Calculated properties

We ran DFT (LDA) on the (111) facet of Mg2C (dimagnesium carbide) (space group Fm-3m) (d_slab = 18.8 Å) and found that its surface energy per unit area is 0.94 J/m^2. When KAuCdS2(010) surface (space group P2/c) (d_slab = 21.4 Å) is calculated with PET-OMat-S (machine-learned potential), the surface energy per unit area is 0.38 J/m^2. When Sr3Cu2Ge3(110) surface (space group Cmcm) (d_slab = 7.9 Å) is calculated with HSE12s (remark: doubtful: it includes the strain energy of another functional's geometry), the surface energy per unit area is 0.84 J/m^2. When PdAgSn4(101) surface (space group P4/mmm) (d_slab = 11.4 Å) is calculated with r2SCAN+SOC (remark: doubtful: it includes the strain energy of another functional's geometry), the surface energy per unit area is 0.51 J/m^2. We ran EAM (force field) on TaMo5(10-10) surface (space group P-3m1) (d_slab = 15.5 Å) and found that its surface energy per unit area is 2.49 J/m^2. We ran r2SCAN+SOC on SrCuBi(11-20) surface (space group R3m) (d_slab = 4.6 Å) (remark: doubtful: it includes the strain energy of another functional's geometry) and found that its surface energy per unit area is 0.57 J/m^2. When the (11-20) surface of ZrAuCu (space group P-6m2) (6.7 Å film) is calculated with DFT-r2SCAN, the surface energy per unit area is 1.92 J/m^2. We ran DFT (LDA) on YCoSn(100) surface (space group Pnma) (d_slab = 10.8 Å) (remark: doubtful: it includes the strain energy of another functional's geometry) and found that its surface energy per unit area is 1.61 J/m^2. We ran PET-MAD-S 1.6 (machine-learned potential) on Ca4AuSnN2(010) surface (space group Amm2) (d_slab = 5.2 Å) and found that its surface energy per unit area is 1.16 J/m^2. We ran DFT-r2SCAN on MgRh3In2(10-10) surface (space group P-3m1) (d_slab = 7.7 Å) and found that its surface energy per unit area is 1.91 J/m^2. When Zr3CoGe2(001) surface (space group Pnma) (d_slab = 15.6 Å) is calculated with r2SCAN+rVV10 (remark: doubtful: it includes the strain energy of another functional's geometry), the surface energy per unit area is 2.06 J/m^2. When ZrPbO4(110) surface (space group I41/a) (d_slab = 3.7 Å) is calculated with WC (remark: doubtful: it includes the strain energy of another functional's geometry), the surface energy per unit area is 1.01 J/m^2.